| Crystal | System | Functional | Remark | Result |
|---|---|---|---|---|
| amorphous Nb2O5 | interstitial Cu | HSE | this method failed its lab check; a learned potential made the glass; the carrier often lies away from the defect | std. dev. of the 0/-1 charge transition level (above VBM, over sites) 0.23 eV |
| amorphous ZnSnO3 | interstitial Co | HSE | this method failed its lab check; a learned potential made the glass; only 3 of 6 sites gave a value; often metastable | std. dev. of the +2/+1 charge transition level (above VBM, over sites) 0.23 eV |
| amorphous HfO2 | Ti on Hf's site | HSE | this method failed its lab check; a learned potential made the glass | std. dev. of the +1/0 charge transition level (above VBM, over sites) 0.22 eV |
| amorphous Ti–O (33.3 at.% Ti and 66.7 at.% O) | phosphorus substitutional on titanium (PTi) | HSE | this method failed its lab check; a learned potential made the glass; the carrier often lies away from the defect | std. dev. of the 0/-1 charge transition level (above VBM, over sites) 0.18 eV; std. dev. of the +1/-1 charge transition level (above VBM, over sites) 0.11 eV |
| amorphous WO3 | Cr on W's site | HSE | this method failed its lab check; a learned potential made the glass; the carrier often lies away from the defect | std. dev. of the -3/-4 charge transition level (above VBM, over sites) 0.26 eV |